Calculated properties

r²SCAN+rVV10 predicts that I41/amd TiO2 (anatase) as a freestanding (101) slab 6 cation layers thick (p(2×1), clean surfaces, 1 substitutional Al at Ti sites with 1 F at O sites per 39 Å² cell, dopants in the middle of the film) (remark: not checked against measurements) has a solution energy (taking up corundum and HF and giving off rutile TiO2 and H2O) of -0.392 eV per Al and an unsigned change in vacuum-level step relative to the undoped film of 0.10 eV.